Crystal	Symmetry	System	Method	Mean hole mass in HSE06 [mₑ]
BeZn3S4	I-42m, #121	-	HSE06 with spin-orbit coupling where it matters, averaged at 300 K, over all directions	0.84
Ag3SnAs7	P21/m	-	HSE06 with spin-orbit coupling where it matters, averaged at 300 K, over all directions	0.77
Hf4BaN6	Cmcm, #63	-	HSE06 with spin-orbit coupling where it matters, averaged at 300 K, over all directions	1.40
BiAg3Te3	R-3, #148	-	HSE06 with spin-orbit coupling where it matters, averaged at 300 K, over all directions	0.59
MgHg2CdS4	I-42m	-	HSE06 with spin-orbit coupling where it matters, averaged at 300 K, over all directions	0.97
Sn2Cd2As3P	C2, #5	-	HSE06 with spin-orbit coupling where it matters, averaged at 300 K, over all directions	0.35
Cd2SrP2	P-3m1, #164	-	HSE06 with spin-orbit coupling where it matters, averaged at 300 K, over all directions	0.48
HgCuAgGeS4	I-4, #82	carriers: holes	HSE06 with spin-orbit coupling where it matters, averaged at 300 K, over all directions	0.94